{"formula": "CrMnCdO4", "sg": "P4_122, tetragonal", "xc": "r²SCAN+U", "net spin moment [μ_B/atom]": 0.0}
{"formula": "BeMgLaH7", "sg": "P1, triclinic", "xc": "DFT (r2SCAN)", "ρ_calc [g/cm³]": 2.92, "energy above the convex hull of competing phases [meV per atom]": 38, "cohesive energy [eV/atom]": 2.93}